With PET-OMat-S (machine-learned potential), we obtain for GeS₂ (I4̄2d) (+3% biaxial strain in the (001) plane) a lowest Γ-point phonon frequency excluding acoustic modes (imaginary reported as negative) of 94.44 cm⁻¹.